Calculated properties

α-cristobalite SiO2(101) with 4.9 single silanols per nm², etch step (*CH2)(*O)2SiF + H(g) → (*CH2)(*O)SiHF + *O• (H• breaking the Si-O back bond, from the Si side; CH2 in place of one of the site's O neighbours), 1.63 nm² cell by transition-state theory on rev-vdW-DF2//r2SCAN+rVV10 (remark: r2SCAN+rVV10 missed its lab check on barriers; a lower path may exist; semilocal DFT tends to lower or remove radicals' barriers; the saddle may be that of another motion) => log10 of the rate of crossing the barrier in s⁻¹ (from the gas at 1 Torr, per free site, 25 °C) -29.3, log10 of the rate of crossing the barrier in s⁻¹ (from the gas at 1 Torr, per free site, 250 °C) -14.6, log10 of the rate of crossing the barrier in s⁻¹ (from the gas at 1 Torr, per free site, 600 °C) -6.8
bond scission in CHCC* to give CH* and C2* on the N-terminated ε-TaN(101̄1) slab by harmonic transition-state theory on RPBE//rev-vdW-DF2 => log10 of the forward rate constant in s⁻¹ (200 °C) -1.7, log10 of the forward rate constant in s⁻¹ (300 °C) 0.7, log10 of the forward rate constant in s⁻¹ (400 °C) 2.4, log10 of the backward rate constant in s⁻¹ (300 °C, per site at unit coverages) -5.0
zircon (ZrSiO₄), F-F pair (F(O)–F(O)), charge +1, spin 1/2, about C2 symmetry, nucleus: F with 1 Si at 1.66 Å and 2 Zr at 2.32 to 2.51 Å, part of the defect, 2.32 Å from the atom with the most spin, mean of 2 alike by HSE06 (remark: this charge is never the stable one; in a test radical the isotropic part was over 25% off the all-electron value) => principal ¹⁹F hyperfine value (smallest in size) -1.68 MHz, principal ¹⁹F hyperfine value (middle in size) 2.88 MHz, principal ¹⁹F hyperfine value (largest in size) 41.9 MHz, core-polarization part of the isotropic ¹⁹F hyperfine coupling -6.69 MHz
2H-aluminium nitride, C-Zn pair (C(N)–Zn(Al)), charge 0 by r2SCAN (remark: the ground state's spin is unsure) => Bader charge of Al (one atom 4.0 Å from the defect's centre) 2.41 e